When Pd (Fm-3m) is measured, the bulk modulus is 180.8 GPa (300 K). palladium (Pd) was studied in r2SCAN, where its bulk modulus K equals 188 GPa.
GaBP2 (space group P3m1) was studied in PBE, where its bulk modulus K equals 103 GPa.
Within PBEsol, ordered Al₀.₅In₀.₅N (space group No. 166) is found to have a bulk modulus K of 215 GPa.
Co₃TaZr₂ (space group No. 8) was studied in EAM (force field) (remark: doubtful: it relaxed to a cell whose proportions differ from the given one's by over 8%), where its bulk modulus K equals 136 GPa.
Cd₂MgSSe₂ (space group No. 44) was studied in PET-OMat-S (machine-learned potential), where its bulk modulus K equals 47 GPa.
Within PET-OMAD-S (machine-learned potential), ordered W₀.₂₅Mo₀.₇₅N (space group No. 12) is found to have a bulk modulus K of 348 GPa.
LaScTe₃ (space group No. 156) (at the lattice parameters of LaAlTe₃) was studied in MACE-MPA-0+D3(BJ) (machine-learned potential), where its bulk modulus K equals 36 GPa.
Within PBE, Al₄AsP₂Sb (space group No. 111) is found to have a bulk modulus K of 68 GPa.
Within MACE-MPA-0 (machine-learned potential), Co₂Ir (space group No. 164) (remark: not the ground state) is found to have a bulk modulus K of 258 GPa.
InNiSb2 (space group P-4m2) was studied in PBEsol, where its bulk modulus K equals 54 GPa.
Within PET-OMAD-S (machine-learned potential), ordered Sn₀.₂Si₀.₃Ge₀.₅ (space group No. 160) is found to have a bulk modulus K of 62 GPa.
AgLi₂Sn (space group No. 225) was studied in rVV10, where its bulk modulus K equals 41 GPa.